Computed values

Crystal  Symmetry  Method  Result  expt.
L12 Rh3Hf  -  DFT (r2SCAN)  average interband ε2 from 800 to 2500 nm 41.7; average C_abs/V of a small sphere in water (λ = 700–1350 nm) 3.4 μm² per μm³; average C_abs/V of a small sphere in water (λ = 400–700 nm) 12.4 μm² per μm³  -
wollastonite (calcium metasilicate)  No. 2  DFT (r2SCAN)  E_form -3.28 eV atom⁻¹  formation enthalpy -1630 kJ/mol (wollastonite, 298 K)
InGa3O6  Cm  DFT (r2SCAN)  high-frequency dielectric constant 3.85  -
Pb2Cd2TbNa3  No. 42  DFT (r2SCAN)  mean atomic volume 26.0 Å³/atom  -